Computed values

* Y₂TiPt₃Si₄ (space group No. 115): DFT (r2SCAN) spectral width of the indefinite-permittivity range 0.01 eV, mean interband ε″ (800–2500 nm) 30
* MgHfTi (space group Cmcm): DFT (r2SCAN) spectral width of the indefinite-permittivity range 0.00 eV, mean interband ε″ (800–2500 nm) 38
* ScPd₄Ga₂Al (space group No. 166): DFT (r2SCAN) spectral width of the indefinite-permittivity range 0.00 eV, mean interband ε″ (800–2500 nm) 22
* VWRu (space group No. 129): DFT (r2SCAN) spectral width of the indefinite-permittivity range 0.00 eV, mean interband ε″ (800–2500 nm) 64